Crystal; Case; Theory; Remark; CTL (+4/+2) referenced to the VBM of single-layer WSe2 [eV]
O vacancy with added 2 H near the interface of amorphous HfO2 on monolayer WSe2; z = 2.0 Å into amorphous HfO2, with z = 0 at interface 1; HISS; "one site in one model; the passivant doesn't stay bonded at the defect; a nearby site is lower; a lower state of another sort isn't counted; an unsure charge correction; the same calculation in HSE06 missed its lab check"; 0.71